First-principles data

At the r2SCAN with half a core hole level, an O atom (of a hydroxyl; neighbours Zn at 2.01 Å (which has 4 O), Zn at 2.08 Å (4 O), Zn at 2.14 Å (5 O); H at 0.974 Å; 0.97 Å from the defect) at interstitial H (charge +1; as a hydroxyl; nearest metals Zn at 2.5 Å, Zn at 2.5 Å, Zn at 2.5 Å, Zn at 2.6 Å and Zn at 2.8 Å) in a-In–Ga–Zn–O with cation ratio In:Ga:Zn = 5:1:6 (remark: such values missed their lab check; a learned potential made the glass; includes a lasting rearrangement of the glass) shows a shift of the onset of the O K-edge absorption (relative to the same atom without the defect) of 2.35 eV and a shift of the centroid of the O K-edge absorption (relative to the same atom without the defect) of 1.40 eV.

According to r2SCAN, AlAs (F-43m) with Zn replacing 3.12% of the Al atoms (6.8×10²⁰ cm⁻³) (host at its undoped r2SCAN lattice constants, with an ordered array of neutral impurities) (remark: the same calculation in HSE06 missed its lab check) has a change from spin-orbit coupling in the optical effective mass (undoped host with as many holes in rigid bands) of 25 %.

According to r2SCAN+rVV10//rev-vdW-DF2, SiH3N(CH3)2 adsorbed on Si-terminated CoSi2(111) precovered with 2.7 Me-amd per nm² (1.49 nm² cell, Me-amd: N,N'-dimethylacetamidinate) (remark: the same calculation in rev-vdW-DF2 missed its lab check on clean surfaces; an adsorbed state may be short-lived; the layer has a lower arrangement that the search missed) has an adsorption energy (negative if bound) of -0.47 eV.

According to HISS, the H interstitial near the interfaces of a Hf0.5Zr0.5O2/SiO2/Si(001) gate stack (3.1 Å into the amorphous Hf0.5Zr0.5O2 from interface 2, the first interface of SiO2 with Hf0.5Zr0.5O2, bonded to 1 O at charge +1, bonded to 2 Hf + 1 Zr at charge -1) (remark: one site in one model; the same calculation in HSE06 missed its lab check) has a transition level above valence band of Si (+1/-1) of 1.38 eV.

According to PBEsol on r2SCAN geometries, Li dissolved in orthorhombic Ni2Si (space group Pnma, orthorhombic) (rich limits from the elemental reference phases or the onset of spontaneous vacancy formation, neglecting secondary compound phases) (remark: the same calculation in r2SCAN missed its lab check) has an equilibrium activation energy of diffusion by Ni vacancies, from its most stable site (Ni-rich) of 3.74 eV and an equilibrium activation energy of diffusion by Ni vacancies, from its most stable site (Si-rich) of 1.64 eV.

At the TASK on r2SCAN geometries level, Zn2SnO4 (P4122) with 6.25% of the Zn sites occupied by Ti (1.5×10²¹ cm⁻³) (neutral dopant in a periodic supercell, site coordinated by 6 O, undoped r2SCAN lattice parameters, site symmetry 2, without SOC) (remark: not checked against measurements) shows a share of the conduction band edge on Ti of 1.9 % and a spin splitting of the conduction band edge (minority minus majority) of 0.041 eV.

At the PBEsol on r2SCAN+rVV10 geometries level, a zero-bias MIM junction of FE HfO2(111) (Pca2_1) with Ru(0001) on both sides (6 cation planes thick, hcp Ru strained to fit the film, abrupt single-domain model, polarization counted from cubic fluorite, with 1/2 O removed and 1/2 N added for each outermost cation at its top interface, polarized toward the top interface) (remark: not checked against measurements) shows an out-of-plane electric field in the film (negative if it opposes the polarization) of -0.7 MV/cm.

At the HSE06 level, titanium incorporated on the magnesium sublattice next to gallium incorporated on the magnesium sublattice (Ti_{Mg}–Ga_{Mg}) in cubic MgO (space group Fm-3m, cubic) (charge-state-specific ground-state geometry) (remark: the supercell may bias an open shell's anisotropy; not checked against measurements) shows a lowest principal value of the elastic dipole (positive if it expands the crystal) (charge +1, Fermi level at the valence band top) of 2.4 eV, a middle principal value of the elastic dipole (positive if it expands the crystal) (charge +1, Fermi level at the valence band top) of 2.8 eV and a highest principal value of the elastic dipole (positive if it expands the crystal) (charge +1, Fermi level at the valence band top) of 5.0 eV.